Calculated properties

hybrid DFT (HSE06) predicts that K substituting for Ga in monoclinic Ga2O3 (Ga site, CN = 6 (O), d_avg = 2.00 Å, M = 1 μB (q = -1), 0 μB (q = -2)) (remark: one charge is never the lowest (negative U); the host also self-traps holes; such energies were too low in their lab check) has an E_em for hole capture at q = -2 (vertical, if radiative) of 0.59 eV and an optical ionization energy (vertical) for hole detrapping from charge -1 of 2.90 eV. hybrid DFT (HSE06) predicts that the complex formed by Ta substituting for Hf and Si substituting for Hf in ferroelectric orthorhombic HfO2 (charge -2, spin 1/2, about C1 symmetry, nucleus: Ta with 7 O at 1.99 to 2.34 Å, part of the defect and with the most spin) (remark: transition-metal guests' couplings missed their lab check; much of the isotropic part may be the PAW potential's error; the PAW potential made test molecules' isotropic parts too large; the electron may be partly the host's own; the orbital term is left out, and may be large; the isotropic part lacks core polarization; in a test radical the isotropic part was over 25% off the all-electron value) has an isotropic hyperfine coupling constant of ¹⁸¹Ta of -483 MHz. optB86b-vdW on r2SCAN geometries predicts that Cu substituting for Al in cubic AlMo3 (No. 223) (remark: not checked against measurements) has a dissolution energy of Cu with elemental bulk Cu and Al as reference states of 1.33 eV. RPBE//r2SCAN+rVV10 gives the ligand transfer F* + Al(CH3)3 → CH3* + AlF(CH3)2, which hands CH3 to a top Sc atom (originally bonded to 5 F; already with 1 CH3 in place of as many F) on ScF3(100) surface at its five-coordinated site (1.62 nm^2 surface supercell) (remark: not checked against measurements) an E_ads of the reactant prior to reaction (more negative = stronger binding) of -0.39 eV, an overall reaction energy, separated reactants to separated products of 1.49 eV, an energy of reaction from the isolated reactants to the adsorbed products, without desorption of 0.49 eV and an E_des(product) of 1.00 eV. r2SCAN+rVV10 predicts that a surface N atom (bonded to 2 Si, and to W of the adsorbate; level with the adsorbate-free surface's top heavy atom; one of 2 alike) beside reacted WF6 (split into F4W (on N) and 2 × F (on Si)) on clean β-Si3N4(10-10) slab (at a coverage of 0.76/nm²) (remark: other products may be lower) has a minimum N–Si bond length of 1.71 Å, a longest N–Si bond length of 1.72 Å and a substrate–adsorbate bond distance d(N–W) of 2.01 Å. DFT (r2SCAN) predicts that W substituting for Si at the (101) twin boundary in MnP-type NiSi (one solute atom per 1.01 nm²) (remark: not checked against measurements; the fracture surfaces are metastable; may depend strongly on the coverage) has a Rice-Wang change in cleavage work per impurity atom (negative when embrittling), impurity at its minimum-energy site on either cleaved surface of 0.18 eV, a change in ideal work of separation per area, solute in its most stable free-surface site on either side of 0.03 J/m2 and a ΔE_seg,surf vs substitutional site in bulk NiSi, most stable site on either fracture surface, negative if bound of -1.21 eV. ωB97M-V//ωB97X-D3(BJ) predicts that WCl4(NiPr2)⁻ formation by electron attachment to gas-phase WCl5(NiPr2) with loss of a neutral chlorine atom (remark: not checked against measurements; far from the other functionals) has a reaction threshold energy from thermochemistry at 0 K of -1.21 eV. ωB97M-V//ωB97X-D3(BJ) gives the gas-phase dissociation AsMe2(OSiMe3) → AsMe2 + OSiMe3 (remark: not checked against measurements) a bond strength (BDE, 0 K) of 3.73 eV. optB88-vdW//rev-vdW-DF2 gives Al(C2H5)F2 surface species on a Ni2Al3(10-11) slab with aluminum termination (remark: the same calculation in rev-vdW-DF2 missed its lab check on binding energies) an adsorption free energy in the harmonic approximation at 200 °C and 10 Pa of -1.11 eV, an adsorption free energy in the harmonic approximation at 300 °C and 10 Pa of -0.83 eV and an adsorption free energy in the harmonic approximation at 400 °C and 10 Pa of -0.56 eV. ωB97M-V//ωB97X-D3(BJ) gives the gas-phase abstraction by OH from Ta(N(CH3)2)5, giving Ta(CH3NCH2)(N(CH3)2)4 + H2O (remark: this method missed its lab check on transition metals' reaction enthalpies) an enthalpy change from reactants to products at 298 K of -124.8 kJ/mol, a reaction Gibbs energy Δ_rG at 100 °C and 1 bar of -132.5 kJ/mol, a reaction Gibbs energy Δ_rG at 200 °C and 1 bar of -134.7 kJ/mol, a reaction Gibbs energy Δ_rG at 300 °C and 1 bar of -137.1 kJ/mol and a reaction Gibbs energy Δ_rG at 400 °C and 1 bar of -139.4 kJ/mol. rev-vdW-DF2 predicts that the reaction 68/5 Ti5Si3(s) + Ti(C6H6)2(g) → 51/5 Ti5Si4(s) + 6 TiH2(s) + 12 TiC(s) (remark: this method missed its lab check, putting depositions too far uphill) has an electronic energy of reaction of -21.65 eV, a free energy of reaction, ΔG_r, at 200 °C and a partial pressure of 1 bar for each gas of -20.61 eV, a free energy of reaction, ΔG_r, at 300 °C and a partial pressure of 1 bar for each gas of -20.17 eV and a free energy of reaction, ΔG_r, at 400 °C and a partial pressure of 1 bar for each gas of -19.71 eV. r2SCAN+rVV10 gives layered hexagonal (held flat) Zn0.67Mg0.33O with Ga on 4.17% of the cation sites and compensating vacancies on 2.08% of the cation sites (stress-free, one quasi-random Zn29Mg16Ga2O48 cell) an average Bader charge of Zn of 1.30 e, an average Bader charge of Mg of 1.74 e, an average Bader charge of Ga of 1.94 e and an average Bader charge of O of -1.45 e.